Relaxed structures from a DFT study of interstitial H in amorphous In-Sn oxide (In:Sn = 5:1)

They can include metastable forms and reference structures, such as a clean host or a free molecule. Learned potentials proposed many of the starting structures, and made any amorphous part.

A periodic cell (HIn50O95Sn10, charge +1), relaxed in r2SCAN:
156
Lattice="12.685 0 0 0 12.685 0 0 0 12.685" pbc="T T T"
O 1.569 6.61 0.107
In 7.497 12.015 0.147
Sn 9.742 9.76 0.213
O 10 2.517 0.257
O 1.649 2.82 0.304
In 8.171 3.407 0.78
O 6.726 6.777 0.76
O 3.849 5.259 0.988
In 3.089 7.895 0.983
O 5.64 12.133 0.99
O 2.215 12.66 0.976
O 7.954 1.186 1.15
In 8.976 6.471 1.073
O 1.191 9.239 1.097
In 10.131 0.68 1.196
O 12.255 4.593 1.179
In 1.677 4.782 1.227
O 3.712 10.084 1.187
O 4.436 2.161 1.406
O 9.27 11.323 1.386
O 12.212 0.815 1.561
O 6.545 9.418 1.58
O 11.174 9.414 1.586
O 6.585 3.611 2.204
O 9.122 4.619 2.233
In 12.64 7.86 2.156
In 2.019 10.837 2.307
O 10.869 6.752 2.456
In 3.005 1.34 2.641
In 4.555 4.115 2.57
In 5.325 10.768 2.63
In 6.509 1.372 2.685
O 1.756 6.853 2.732
O 8.451 7.749 2.66
O 4.357 7.891 2.744
Sn 6.426 7.778 2.78
O 2.396 3.588 2.893
In 11.14 4.656 2.924
In 10.729 10.852 3.048
O 3.633 11.856 3.326
O 10.349 0.228 3.358
O 0.106 11.196 3.484
O 6.694 12.142 3.533
In 12.468 0.885 3.729
O 6.477 6.068 3.834
O 4.838 2.112 3.878
In 7.806 4.386 3.884
O 8.092 2.263 4.02
O 11.087 2.801 3.966
Sn 9.878 7.728 4.043
O 2.112 9.375 4.143
O 1.77 0.847 4.181
O 3.909 5.461 4.238
Sn 3.027 7.486 4.24
O 12.017 8.333 4.209
O 6.334 9.329 4.233
O 9.464 9.766 4.216
O 12.532 5.135 4.512
In 2.048 4.508 4.742
O 9.328 5.703 4.696
In 7.805 10.972 4.77
Sn 9.679 1.456 4.912
Sn 0.37 9.94 5.157
In 3.116 11.887 5.32
In 5.483 5.903 5.71
O 11.624 1.087 5.754
Sn 5.103 2.394 5.784
O 6.492 3.95 5.764
O 1.921 6.429 5.786
O 8.874 12.556 5.835
O 1.041 3.074 5.859
In 11.723 3.584 5.903
In 12.436 6.814 5.874
O 4.246 7.776 5.87
O 10.096 7.806 6.074
O 11.395 10.739 6.127
O 4.892 11.041 6.129
O 1.357 11.369 6.185
O 3.603 3.579 6.319
In 5.874 9.137 6.346
O 3.679 0.939 6.519
O 9.608 2.864 6.508
O 7.073 7.133 6.636
O 0.516 8.599 6.636
O 6.424 1.252 6.715
In 9.05 6.093 6.741
O 7.839 10.161 6.725
O 11.157 5.437 6.899
In 9.906 9.627 7.126
Sn 2.243 2.257 7.165
In 12.383 12.329 7.156
In 7.474 3.043 7.54
O 4.827 5.855 7.739
In 2.909 6.929 7.683
In 5.17 12.416 7.667
In 8.581 12.413 7.862
O 1.125 0.923 8.195
O 12.259 3.333 8.221
O 8.069 4.965 8.213
In 10.481 2.308 8.398
O 10.867 0.276 8.543
O 0.723 6.686 8.515
O 2.511 8.786 8.547
O 5.605 8.926 8.511
O 11.13 8.652 8.566
Sn 0.454 8.854 8.647
O 5.686 2.917 8.735
In 6.518 6.938 8.693
O 8.483 1.644 8.817
O 3.67 11.66 8.835
O 2.502 3.267 8.862
In 11.822 5.338 8.9
O 6.785 11.942 8.871
O 9.343 10.784 8.991
O 0.217 10.926 8.976
In 4.26 4.392 9.183
O 8.088 8.167 9.523
In 7.279 10.06 9.625
O 3.209 6.114 9.735
In 3.956 9.734 9.663
In 1.868 12.179 9.706
O 10.174 6.158 9.768
In 0.789 2.733 9.94
O 10.088 3.428 10.147
In 11.031 11.65 10.227
H 7.097 12.622 10.182
In 10.058 8.13 10.275
In 8.506 4.963 10.373
O 6.508 5.824 10.466
In 5.96 2.103 10.629
O 0.532 8.356 10.633
O 0.174 4.738 10.704
In 1.472 6.467 10.738
O 1.932 1.199 10.937
O 7.294 0.466 11.026
In 9.138 1.73 11.035
O 5.477 10.227 11.05
O 2.562 10.654 11.133
O 4.595 3.767 11.239
O 4.536 0.759 11.309
O 11.012 9.841 11.343
O 12.104 2.054 11.36
O 7.555 3.189 11.428
O 0.079 11.952 11.581
O 9.875 12.62 11.748
In 0.617 9.966 11.907
O 7.973 10.16 11.855
O 4.431 7.697 12.034
In 11.309 3.961 12.084
In 5.195 5.718 12.132
In 3.475 2.276 12.235
O 9.361 5.037 12.306
O 9.458 7.892 12.334
In 4.083 11.616 12.35
In 6.249 8.729 12.37
Sn 0.662 0.977 12.597

A periodic cell (HIn50O95Sn10, charge +1), relaxed in HSE06:
156
Lattice="12.685 0 0 0 12.685 0 0 0 12.685" pbc="T T T"
O 1.617 6.579 0.095
In 7.502 12.038 0.141
Sn 9.742 9.766 0.196
O 9.985 2.517 0.255
O 1.642 2.826 0.269
In 8.174 3.407 0.795
O 6.733 6.776 0.769
O 5.64 12.066 0.943
O 3.874 5.215 0.987
In 3.083 7.886 0.994
O 2.209 12.649 0.973
In 8.971 6.479 1.071
O 1.173 9.236 1.083
In 10.144 0.682 1.171
O 7.954 1.181 1.177
O 12.259 4.589 1.18
In 1.685 4.768 1.218
O 3.695 10.072 1.184
O 9.295 11.338 1.349
O 4.403 2.171 1.409
O 12.216 0.821 1.542
O 6.53 9.394 1.602
O 11.157 9.411 1.579
O 6.599 3.592 2.24
O 9.128 4.626 2.235
In 12.632 7.885 2.183
In 2.02 10.812 2.309
O 10.875 6.758 2.474
In 3.031 1.3 2.631
In 4.55 4.081 2.569
In 5.33 10.774 2.613
O 1.754 6.88 2.727
O 8.44 7.714 2.683
O 4.357 7.866 2.746
In 6.621 1.388 2.797
Sn 6.42 7.766 2.795
O 2.389 3.597 2.893
In 11.149 4.657 2.917
In 10.738 10.863 3.019
O 10.357 0.234 3.335
O 3.631 11.825 3.331
O 0.107 11.167 3.477
O 6.716 12.12 3.523
In 12.482 0.884 3.702
O 4.874 2.08 3.885
In 7.817 4.41 3.888
O 6.479 6.073 3.862
O 11.121 2.805 3.97
Sn 9.875 7.729 4.046
O 1.778 0.843 4.147
O 8.15 2.291 4.064
O 2.093 9.347 4.143
O 3.908 5.446 4.245
Sn 3.031 7.474 4.237
O 12.008 8.325 4.229
O 6.337 9.322 4.237
O 9.477 9.769 4.168
O 12.534 5.143 4.511
In 2.045 4.502 4.739
O 9.327 5.702 4.709
In 7.829 10.95 4.757
Sn 9.735 1.445 4.921
Sn 0.366 9.93 5.16
In 3.111 11.893 5.319
O 11.653 1.026 5.706
In 5.474 5.899 5.723
Sn 5.083 2.402 5.785
O 6.476 3.941 5.78
O 1.928 6.427 5.787
O 8.863 12.572 5.827
O 1.03 3.092 5.877
In 11.722 3.616 5.901
In 12.456 6.814 5.867
O 4.251 7.769 5.856
O 10.04 7.821 6.067
O 11.401 10.716 6.146
O 4.87 11.039 6.135
O 1.353 11.363 6.16
O 3.585 3.566 6.318
In 5.87 9.14 6.334
O 3.664 0.944 6.51
O 9.694 2.844 6.505
O 0.503 8.596 6.644
O 6.388 1.273 6.732
In 9.041 6.096 6.739
O 7.061 7.108 6.668
O 7.846 10.152 6.696
O 11.171 5.468 6.897
In 9.907 9.623 7.139
In 12.383 12.316 7.145
Sn 2.229 2.254 7.164
In 7.451 3.044 7.559
O 4.811 5.86 7.749
In 2.899 6.932 7.686
In 5.173 12.413 7.651
In 8.582 12.416 7.85
O 1.127 0.908 8.162
O 8.116 4.93 8.206
O 12.254 3.351 8.251
In 10.492 2.307 8.411
O 10.888 0.281 8.543
O 0.704 6.703 8.531
O 2.506 8.781 8.549
O 5.6 8.936 8.49
O 11.125 8.662 8.584
In 6.499 6.961 8.707
Sn 0.447 8.853 8.653
O 8.492 1.643 8.787
O 5.69 2.941 8.768
O 3.677 11.684 8.829
O 2.499 3.244 8.862
In 11.812 5.355 8.902
O 6.788 11.94 8.853
O 9.338 10.8 8.972
O 0.231 10.922 8.981
In 4.239 4.393 9.185
O 8.074 8.192 9.525
In 3.952 9.761 9.625
In 7.269 10.074 9.634
O 3.168 6.098 9.71
In 1.87 12.194 9.68
O 10.168 6.163 9.778
In 0.789 2.765 9.96
O 10.071 3.417 10.154
In 11.026 11.656 10.222
H 7.093 12.639 10.178
In 10.035 8.13 10.274
In 8.509 4.962 10.377
O 6.522 5.836 10.466
O 0.554 8.374 10.637
In 5.944 2.123 10.651
O 0.154 4.757 10.706
In 1.46 6.474 10.739
O 1.912 1.192 10.92
O 7.278 0.481 11.015
In 9.117 1.746 11.031
O 5.468 10.192 11.024
O 2.568 10.682 11.113
O 4.587 3.783 11.238
O 4.527 0.783 11.333
O 10.989 9.847 11.324
O 12.116 2.074 11.373
O 7.543 3.189 11.453
O 0.055 11.947 11.601
O 9.865 12.648 11.718
In 0.637 9.982 11.894
O 7.958 10.171 11.872
In 11.303 3.958 12.096
O 4.442 7.679 12.072
In 3.471 2.297 12.242
In 5.215 5.721 12.151
O 9.357 5.038 12.313
O 9.454 7.902 12.339
In 4.066 11.618 12.341
In 6.223 8.748 12.393
Sn 0.668 0.974 12.584

A periodic cell (HIn50O95Sn10, charge -1), relaxed in r2SCAN:
156
Lattice="12.685 0 0 0 12.685 0 0 0 12.685" pbc="T T T"
O 1.656 6.543 0.017
H 6.518 4.386 0.158
O 9.901 2.549 0.257
Sn 9.834 9.764 0.311
O 1.882 2.635 0.528
In 7.453 12.003 0.483
In 7.983 3.402 0.688
O 6.835 6.859 0.819
In 3.207 7.765 0.935
O 2.249 12.557 0.916
O 3.875 5.424 1.123
In 8.999 6.434 1.05
O 1.139 9.193 1.065
O 3.673 9.963 1.133
O 5.514 12.139 1.056
In 10.19 0.737 1.216
O 12.314 4.517 1.186
In 1.747 4.752 1.194
O 7.954 1.23 1.279
O 4.533 2.259 1.343
O 6.51 9.432 1.537
O 9.38 11.377 1.462
O 12.278 0.838 1.551
O 11.174 9.386 1.728
O 9.129 4.585 2.171
In 12.676 7.842 2.216
In 2.011 10.759 2.251
In 2.954 1.459 2.415
O 6.58 3.58 2.473
O 10.917 6.701 2.461
In 4.582 4.153 2.594
In 5.269 10.697 2.629
O 1.79 6.811 2.703
O 8.549 7.797 2.652
Sn 6.505 7.808 2.751
O 4.417 7.915 2.763
In 6.55 1.416 2.853
O 2.434 3.649 2.935
In 11.172 4.638 2.926
In 10.743 10.867 3.15
O 3.598 11.755 3.257
O 10.416 0.256 3.365
O 6.773 12.085 3.404
O 0.136 11.187 3.485
In 12.522 0.904 3.712
O 4.744 1.984 3.874
In 7.881 4.405 3.912
O 6.594 6.167 3.911
O 1.837 0.879 4.033
O 11.143 2.806 3.969
O 8.158 2.265 4.124
Sn 9.934 7.686 4.075
O 2.078 9.299 4.113
Sn 3.062 7.457 4.206
O 12.021 8.299 4.244
O 6.383 9.336 4.246
O 3.964 5.478 4.286
O 9.488 9.749 4.316
O 12.55 5.16 4.579
O 9.363 5.696 4.741
In 7.808 10.965 4.729
In 2.062 4.54 4.785
Sn 9.753 1.431 4.931
Sn 0.388 9.918 5.149
In 3.041 12.017 5.183
O 11.691 1.05 5.726
Sn 5.019 2.434 5.742
O 6.445 3.94 5.718
In 5.581 5.943 5.744
O 1.033 3.036 5.827
O 1.96 6.48 5.819
O 4.294 7.79 5.825
O 8.906 12.522 5.8
In 11.731 3.585 5.931
O 4.815 11.059 5.991
In 12.473 6.772 6.053
O 10.119 7.784 6.119
O 11.395 10.759 6.086
O 1.362 11.386 6.135
O 3.55 3.616 6.327
In 5.849 9.199 6.34
O 3.595 0.978 6.487
O 6.363 1.218 6.549
O 9.673 2.789 6.51
O 0.436 8.644 6.671
O 7.813 10.252 6.74
In 9.054 6.081 6.848
O 7.164 7.202 6.811
O 11.101 5.373 6.928
In 9.881 9.657 7.033
Sn 2.2 2.294 7.208
In 12.406 12.312 7.157
In 7.409 2.922 7.453
In 5.023 12.401 7.531
In 3.098 7.082 7.622
O 4.923 5.84 7.737
In 8.45 12.355 7.792
O 8.104 4.721 8.122
O 1.11 0.924 8.215
O 12.239 3.335 8.249
O 5.256 8.795 8.345
In 10.461 2.261 8.406
O 10.884 0.25 8.522
O 0.402 6.712 8.465
O 2.389 8.79 8.587
O 5.616 2.737 8.706
Sn 0.335 8.825 8.677
O 10.957 8.811 8.652
O 8.437 1.557 8.784
In 6.441 7.131 8.824
O 3.589 11.665 8.794
O 6.587 12.165 8.803
O 2.493 3.318 8.863
In 11.584 5.32 8.984
O 0.182 10.913 8.956
O 9.229 10.875 9.092
In 4.342 4.393 9.193
O 3.09 6.123 9.503
O 9.781 6.29 9.452
In 3.919 9.76 9.635
In 1.833 12.2 9.75
In 0.796 2.818 9.955
O 10.117 3.41 10.129
O 7.628 8.485 10.105
In 6.26 1.358 10.193
In 7.355 10.704 10.158
In 11.069 11.63 10.195
In 8.368 4.762 10.277
O 6.447 5.715 10.335
In 9.771 8.203 10.274
In 1.458 6.458 10.647
O 0.47 8.321 10.646
O 0.058 4.812 10.711
O 2.01 1.285 10.923
In 9.166 1.593 11.073
O 5.449 10.254 11.084
O 2.567 10.609 11.109
O 7.573 0.024 11.174
O 4.629 0.649 11.244
O 7.511 2.879 11.178
O 4.202 4.044 11.23
O 11.025 9.884 11.39
O 12.216 2.159 11.46
O 0.23 11.979 11.474
O 10.219 0.006 11.803
In 0.631 9.947 11.884
O 4.573 7.603 11.979
In 3.688 2.275 12.096
In 11.242 3.967 12.127
O 9.313 5.047 12.177
In 5.295 5.608 12.2
O 8.033 10.185 12.154
In 6.406 8.64 12.25
O 9.594 7.886 12.371
In 4.08 11.541 12.352
Sn 0.755 0.979 12.59

A periodic cell (HIn50O95Sn10, charge -1), relaxed in HSE06:
156
Lattice="12.685 0 0 0 12.685 0 0 0 12.685" pbc="T T T"
O 1.678 6.521 0.013
H 6.562 4.416 0.18
O 9.897 2.545 0.261
Sn 9.815 9.762 0.279
In 7.457 12.029 0.447
O 1.886 2.626 0.529
In 7.993 3.391 0.7
O 6.826 6.889 0.841
O 2.26 12.548 0.916
In 8.975 6.438 1.047
In 3.209 7.723 0.96
O 5.528 12.075 1.027
O 3.888 5.41 1.115
O 1.096 9.218 1.072
O 3.665 9.927 1.122
In 10.208 0.734 1.182
O 12.318 4.517 1.181
In 1.747 4.743 1.189
O 7.945 1.229 1.291
O 4.51 2.285 1.33
O 9.378 11.387 1.401
O 12.289 0.81 1.529
O 6.513 9.428 1.612
O 11.138 9.378 1.702
O 9.127 4.596 2.172
In 12.662 7.865 2.237
In 2.019 10.729 2.254
In 2.952 1.478 2.388
O 6.586 3.568 2.5
O 10.921 6.71 2.483
In 4.592 4.148 2.578
In 5.278 10.713 2.64
O 1.79 6.846 2.697
O 8.527 7.744 2.687
Sn 6.496 7.792 2.796
O 4.417 7.891 2.785
In 6.637 1.421 2.932
O 2.444 3.66 2.929
In 11.176 4.641 2.908
In 10.747 10.884 3.087
O 10.41 0.264 3.321
O 3.585 11.681 3.279
O 6.763 12.083 3.441
O 0.122 11.153 3.487
In 12.534 0.886 3.68
O 4.777 1.946 3.863
In 7.89 4.422 3.914
O 6.582 6.15 3.942
O 1.847 0.866 3.984
O 11.185 2.807 3.95
Sn 9.92 7.698 4.086
O 2.04 9.266 4.136
O 8.206 2.294 4.152
Sn 3.058 7.452 4.219
O 9.501 9.768 4.234
O 3.958 5.469 4.289
O 12.001 8.284 4.274
O 6.387 9.322 4.278
O 12.574 5.162 4.551
O 9.373 5.692 4.749
In 7.838 10.938 4.71
In 2.071 4.528 4.782
Sn 9.807 1.43 4.92
Sn 0.358 9.917 5.168
In 3.02 12.011 5.181
O 11.718 0.97 5.658
Sn 5 2.418 5.719
O 6.417 3.917 5.748
O 1.024 3.053 5.841
In 5.563 5.927 5.768
O 1.971 6.466 5.826
O 4.287 7.775 5.835
O 8.896 12.547 5.769
In 11.736 3.635 5.909
In 12.513 6.784 5.991
O 4.766 11.054 6.023
O 9.993 7.84 6.115
O 11.386 10.729 6.143
O 1.34 11.388 6.116
O 3.541 3.589 6.315
In 5.82 9.212 6.342
O 3.572 0.976 6.469
O 9.799 2.799 6.467
O 6.317 1.228 6.588
O 0.428 8.631 6.681
O 7.79 10.272 6.718
In 9.054 6.081 6.832
O 7.145 7.141 6.829
O 11.147 5.453 6.902
In 9.86 9.676 7.112
Sn 2.189 2.29 7.2
In 12.396 12.313 7.157
In 7.321 2.947 7.515
In 4.986 12.406 7.537
In 3.099 7.083 7.645
In 8.345 12.374 7.726
O 4.905 5.824 7.759
O 8.198 4.672 8.119
O 1.124 0.92 8.195
O 12.219 3.367 8.258
O 5.244 8.787 8.341
In 10.442 2.281 8.389
O 0.442 6.733 8.527
O 10.991 0.321 8.577
O 2.394 8.794 8.587
O 8.428 1.558 8.712
Sn 0.341 8.829 8.687
O 10.969 8.798 8.674
O 5.59 2.739 8.766
In 6.454 7.154 8.83
O 3.572 11.683 8.809
O 6.549 12.15 8.81
O 2.467 3.309 8.854
In 11.625 5.347 8.958
O 0.191 10.907 8.963
O 9.241 10.956 9.008
In 4.287 4.389 9.197
O 3.071 6.121 9.52
O 9.833 6.25 9.493
In 3.915 9.783 9.617
In 1.816 12.209 9.749
In 0.766 2.816 9.944
O 7.73 8.539 9.94
In 7.379 10.678 10.129
In 6.247 1.349 10.226
O 10.101 3.354 10.15
In 11.07 11.648 10.181
In 8.401 4.757 10.288
In 9.795 8.163 10.278
O 6.526 5.773 10.358
O 0.049 4.81 10.708
In 1.437 6.468 10.652
O 0.489 8.352 10.66
O 2.002 1.292 10.913
O 7.584 0.011 11.146
In 9.166 1.6 11.061
O 5.451 10.232 11.063
O 2.573 10.627 11.103
O 7.51 2.864 11.182
O 4.25 4.044 11.228
O 4.626 0.658 11.28
O 10.991 9.902 11.367
O 12.241 2.174 11.486
O 0.233 11.98 11.478
O 10.218 0.024 11.777
In 0.643 9.966 11.885
O 4.577 7.59 12.014
In 3.684 2.294 12.092
In 11.244 3.962 12.127
O 9.331 5.042 12.19
In 5.324 5.615 12.195
O 7.988 10.158 12.153
O 9.583 7.884 12.369
In 6.321 8.701 12.35
In 4.064 11.533 12.355
Sn 0.771 0.973 12.583

A periodic cell (HIn50O95Sn10, charge -1), relaxed in r2SCAN:
156
Lattice="12.685 0 0 0 12.685 0 0 0 12.685" pbc="T T T"
O 1.658 6.493 0.064
O 9.92 2.599 0.204
Sn 9.789 9.688 0.309
In 7.485 11.96 0.395
O 1.977 2.586 0.558
In 7.978 3.288 0.674
O 6.648 7.004 0.931
O 2.266 12.519 0.914
In 8.865 6.359 0.989
In 3.218 7.705 0.982
O 5.568 12.156 1.047
O 3.983 5.408 1.113
O 1.212 9.169 1.063
O 3.767 9.968 1.136
In 10.211 0.76 1.177
O 7.981 1.173 1.245
In 1.831 4.717 1.227
O 4.601 2.161 1.373
O 12.472 4.339 1.369
O 9.374 11.349 1.405
O 12.297 0.84 1.544
O 11.235 9.4 1.646
O 6.618 9.557 1.684
O 9.186 4.571 2.099
In 0.026 7.844 2.215
O 6.597 3.649 2.267
In 2.046 10.737 2.256
In 2.948 1.474 2.421
O 10.972 6.717 2.467
O 8.547 7.723 2.636
In 6.448 1.395 2.706
In 4.614 4.185 2.663
O 1.836 6.839 2.726
In 5.277 10.771 2.68
Sn 6.509 7.848 2.839
O 4.424 7.97 2.813
O 2.499 3.651 2.966
In 11.189 4.676 2.961
In 10.779 10.891 3.058
O 3.584 11.823 3.247
O 10.408 0.279 3.324
O 0.142 11.213 3.486
O 6.696 12.153 3.511
In 12.505 0.922 3.717
In 7.892 4.401 3.82
O 4.792 2.125 3.865
O 6.573 6.119 3.887
O 1.822 0.927 4.045
O 8.122 2.283 4.013
O 11.124 2.833 3.995
Sn 9.969 7.71 4.032
O 2.077 9.354 4.135
O 12.037 8.339 4.232
O 9.511 9.768 4.196
O 3.957 5.513 4.301
Sn 3.061 7.506 4.251
O 6.416 9.346 4.3
O 12.558 5.167 4.641
O 9.398 5.675 4.669
In 7.861 10.975 4.68
In 2.071 4.549 4.812
Sn 9.716 1.476 4.88
Sn 0.348 9.944 5.167
In 2.99 12.032 5.176
O 11.665 1.079 5.729
O 6.49 3.94 5.706
In 5.572 5.934 5.737
O 8.921 12.548 5.745
Sn 5.077 2.425 5.757
O 1.962 6.492 5.834
O 1.058 3.073 5.903
O 4.292 7.814 5.851
In 11.737 3.581 5.97
O 4.744 11.049 5.964
In 12.471 6.767 6.115
O 10.075 7.813 6.082
O 11.37 10.765 6.141
O 1.322 11.42 6.147
O 3.599 3.618 6.308
In 5.835 9.233 6.344
O 3.622 0.984 6.463
O 9.623 2.798 6.502
O 6.396 1.189 6.576
In 9.025 6.065 6.733
O 7.154 7.193 6.724
O 0.445 8.653 6.675
O 7.807 10.292 6.703
O 11.056 5.386 6.973
In 9.865 9.658 7.116
Sn 2.279 2.325 7.238
In 12.385 12.357 7.173
In 7.439 2.956 7.452
In 4.982 12.364 7.513
In 3.079 7.029 7.643
O 4.901 5.851 7.707
In 8.333 12.362 7.697
O 8.116 4.779 8.122
O 1.159 0.952 8.223
O 12.206 3.344 8.273
In 10.419 2.287 8.417
O 0.41 6.688 8.442
O 5.311 8.867 8.363
O 11.028 0.349 8.641
O 2.4 8.747 8.614
O 10.977 8.707 8.643
O 5.659 2.745 8.699
In 6.473 7.164 8.745
Sn 0.347 8.803 8.687
O 8.417 1.524 8.758
O 3.562 11.637 8.79
O 6.541 12.098 8.786
O 2.598 3.3 8.921
In 11.585 5.307 9.04
O 0.178 10.884 8.976
O 9.284 10.946 8.973
In 4.468 4.444 9.287
O 3.117 6.098 9.542
In 3.914 9.744 9.652
O 9.831 6.154 9.754
O 7.814 8.504 9.771
In 1.818 12.178 9.751
In 0.833 2.772 9.922
In 6.273 1.278 10.142
In 7.391 10.597 10.074
O 10.019 3.398 10.166
O 6.289 5.693 10.172
In 11.064 11.624 10.204
In 8.258 4.718 10.293
In 9.828 8.138 10.294
O 0.189 4.752 10.68
In 1.498 6.437 10.685
O 0.468 8.285 10.666
O 2.035 1.25 10.938
In 9.169 1.577 11.047
O 5.452 10.274 11.077
O 2.566 10.599 11.125
O 7.62 12.612 11.091
O 4.646 0.625 11.231
O 7.432 2.753 11.221
O 4.457 4.013 11.342
O 10.963 9.845 11.368
O 12.272 2.175 11.491
O 0.218 11.95 11.5
O 10.229 0.014 11.813
In 0.628 9.924 11.894
O 4.521 7.615 11.974
In 3.764 2.263 12.109
O 7.981 10.074 12.111
In 11.431 3.976 12.23
In 5.491 5.672 12.227
O 7.762 5.102 12.335
H 10.448 5.451 12.373
O 9.539 7.814 12.387
In 4.064 11.577 12.367
In 6.165 8.821 12.478
Sn 0.79 0.955 12.594

A periodic cell (HIn50O95Sn10, charge -1), relaxed in HSE06:
156
Lattice="12.685 0 0 0 12.685 0 0 0 12.685" pbc="T T T"
O 1.709 6.473 0.05
O 9.917 2.598 0.209
Sn 9.775 9.691 0.289
In 7.488 11.992 0.386
O 1.988 2.581 0.553
In 7.986 3.289 0.681
O 6.651 7.003 0.947
O 2.274 12.512 0.912
In 8.828 6.372 0.989
In 3.238 7.671 0.994
O 5.567 12.086 1.002
In 10.23 0.761 1.148
O 4.002 5.381 1.119
O 1.156 9.199 1.066
O 3.748 9.932 1.114
In 1.84 4.716 1.232
O 7.975 1.184 1.263
O 4.596 2.173 1.381
O 12.482 4.358 1.37
O 9.385 11.368 1.357
O 12.308 0.832 1.525
O 11.177 9.38 1.653
O 6.601 9.527 1.714
O 9.193 4.595 2.094
O 6.618 3.64 2.292
In 0.017 7.875 2.251
In 2.054 10.711 2.252
In 2.948 1.481 2.394
O 10.988 6.724 2.508
In 4.621 4.16 2.659
O 1.834 6.86 2.716
O 8.532 7.69 2.67
In 5.286 10.78 2.662
In 6.549 1.425 2.811
O 4.423 7.942 2.823
Sn 6.501 7.833 2.86
O 2.502 3.654 2.968
In 11.2 4.682 2.958
In 10.769 10.901 3.026
O 10.408 0.288 3.291
O 3.58 11.749 3.265
O 0.123 11.188 3.482
O 6.713 12.142 3.499
In 12.52 0.891 3.691
In 7.91 4.426 3.819
O 4.83 2.119 3.872
O 6.571 6.114 3.913
O 1.837 0.905 3.998
O 8.17 2.314 4.05
O 11.153 2.841 3.995
Sn 9.963 7.72 4.041
O 2.044 9.317 4.135
O 9.51 9.783 4.158
O 3.953 5.498 4.305
Sn 3.057 7.493 4.251
O 12.02 8.342 4.258
O 6.419 9.337 4.314
O 12.574 5.176 4.647
O 9.401 5.67 4.683
In 7.869 10.962 4.679
In 2.073 4.539 4.816
Sn 9.766 1.469 4.881
Sn 0.332 9.938 5.171
In 2.987 12.032 5.176
O 11.688 1.009 5.67
O 6.47 3.93 5.739
O 8.896 12.574 5.731
Sn 5.054 2.437 5.761
In 5.563 5.927 5.751
O 1.975 6.485 5.841
O 4.29 7.806 5.843
O 1.043 3.079 5.912
In 11.733 3.616 5.962
O 4.729 11.059 5.988
In 12.503 6.766 6.118
O 10 7.837 6.075
O 1.312 11.417 6.118
O 11.369 10.742 6.173
O 3.573 3.604 6.307
In 5.813 9.244 6.335
O 3.603 0.99 6.454
O 9.717 2.787 6.489
O 6.356 1.21 6.593
In 9.023 6.062 6.729
O 0.437 8.652 6.681
O 7.804 10.3 6.692
O 7.145 7.151 6.751
O 11.073 5.425 6.97
In 9.856 9.657 7.141
Sn 2.257 2.318 7.237
In 12.382 12.346 7.163
In 7.406 2.956 7.48
In 4.974 12.385 7.514
In 3.086 7.035 7.648
O 4.883 5.846 7.714
In 8.312 12.36 7.68
O 8.178 4.737 8.117
O 1.157 0.938 8.198
O 12.201 3.36 8.291
O 5.291 8.857 8.341
In 10.426 2.284 8.415
O 0.399 6.705 8.459
O 11.062 0.359 8.645
O 2.399 8.744 8.612
O 8.424 1.522 8.717
O 5.659 2.753 8.736
O 10.975 8.715 8.658
Sn 0.344 8.805 8.69
In 6.468 7.184 8.751
O 3.557 11.664 8.787
O 6.533 12.103 8.784
O 2.59 3.281 8.915
In 11.588 5.319 9.037
O 0.186 10.878 8.984
O 9.276 10.974 8.959
In 4.45 4.447 9.291
O 3.089 6.084 9.532
In 3.909 9.773 9.614
O 7.833 8.534 9.727
In 1.808 12.193 9.739
O 9.842 6.148 9.773
In 0.83 2.798 9.932
In 7.393 10.607 10.081
In 6.264 1.279 10.16
O 10.003 3.376 10.16
O 6.316 5.709 10.163
In 11.063 11.628 10.194
In 8.269 4.717 10.293
In 9.817 8.131 10.292
O 0.183 4.769 10.677
In 1.489 6.446 10.685
O 0.488 8.305 10.666
O 2.024 1.253 10.927
In 9.164 1.591 11.038
O 5.442 10.249 11.053
O 2.571 10.618 11.102
O 7.618 12.617 11.087
O 4.642 0.641 11.249
O 7.435 2.744 11.227
O 4.471 4.019 11.339
O 10.932 9.852 11.354
O 12.301 2.202 11.514
O 0.218 11.948 11.504
O 10.236 0.045 11.778
In 0.654 9.938 11.882
O 4.546 7.595 12.004
In 3.778 2.28 12.122
O 7.953 10.079 12.125
In 11.437 3.979 12.246
In 5.505 5.672 12.225
O 7.754 5.09 12.337
H 10.448 5.443 12.348
O 9.509 7.819 12.385
In 4.055 11.563 12.35
In 6.133 8.843 12.511
Sn 0.806 0.951 12.584
